Computed values

Compound, Space group, Method, Result
LiBO2, "P2_1/c, No. 14", r2SCAN+rVV10, min. optical phonon freq. (Γ point) 116 1/cm; ω_max(Γ) with LO–TO splitting 1608 1/cm
zincblende MgS, -, "r2SCAN, for one domain at 0 K", abs(d_33) 0.0 pC/N
K3MoN3 (potassium molybdenum nitride), "C2/m, No. 12", r2SCAN, volume per atom 20.1 Å3/atom
SrHgF4, C2/c, r2SCAN, volume per atom 15.5 Å3/atom
HfTa3C4 (hafnium tantalum carbide), "R-3m, No. 166", "phonons alone in PBEsol, at 300 K", electron mean free path at 300 K 5.4 nm
Ga3Si5P2, Pmm2, r2SCAN, formation energy from the elements -0.17 eV/atom
Hg4SbF5, "C2, No. 5", r2SCAN+rVV10, theoretical E_g (direct) 1.05 eV
Sc-Rh-In compound ScRh2In, "Fm-3m, No. 225", r2SCAN, E_compound − E_competing phases -45 meV/atom; density of states at the Fermi level 0.16 per eV per atom
NiBeSi, F-43m, PBEsol, "ρ_ph(300 K) along the most conductive axis 14.57 uOhm cm; maximum-to-minimum directional resistivity ratio 1.00; Ziman resistivity ρ_e-ph at T = 77 K 2.37 uOhm cm; relative temperature coefficient of the electron-phonon resistivity, d(ln ρ)/dT, at 300 K 0.38 % per K; Drude scattering time τ at 300 K 4.6 fs; unscreened plasma energy ħω_p calculated with the PBEsol functional 8.59 eV"
YAgS2 (yttrium silver sulfide), "I4_1/amd, No. 141", "a calculation of effective masses (r2SCAN on HSE06's structure, without spin-orbit coupling)", "r2SCAN-calculated average m_h* 0.60 m_e; conduction-band density of states effective mass 0.29 m_e; smallest principal value of the conduction-band effective mass tensor 0.27 m_e; effective electron mass m_n* in the direction of largest mass 0.32 m_e; energy of the next band above the CBM at the same k-point, relative to the CBM 0.47 eV; hole density-of-states effective mass 1.83 m_e"
rock-salt ScS, "Fm-3m, No. 225", linear response in LDA, largest Stoner product 0.35
Au2Ga2Sb, I4/mmm, PBEsol, density 11.26 g/cm3; density of states at the Fermi level 0.35 per eV per atom